According to HSE06 on r²SCAN geometries, an In atom (bonded to 4 O; 3.64 Å from the defect) at interstitial H (charge +1; as a hydroxyl; nearest metals Zn at 2.5 Å, Ga at 2.5 Å, In at 2.6 Å, In at 3.4 Å and In at 3.4 Å) in am-InGaZnO4 (remark: such values missed their lab check, which had only other elements; a learned potential made the glass) has a C_Q (e²qQ/h) of ¹¹⁵In of 208 MHz.
At the HSE06 on r²SCAN geometries level, an In atom (bonded to 6 O at 2.13 to 2.22 Å) in a-InGaZnO (In:Ga:Zn = 4:1:1) (defect-free, melt-quenched sample 2) (remark: such values missed their lab check, which had only other elements; a learned potential made the glass) shows a C_Q (e²qQ/h) of ¹¹⁵In of 122 MHz.